r²SCAN predicts that Pt at an Mo site in a-Mo2C (average over sites) (remark: not checked against measurements; a learned potential made the glass; sites were chosen for an easy hop of the host's atom) has a barrier to hop into a neighbouring Mo vacancy of 0.74 eV.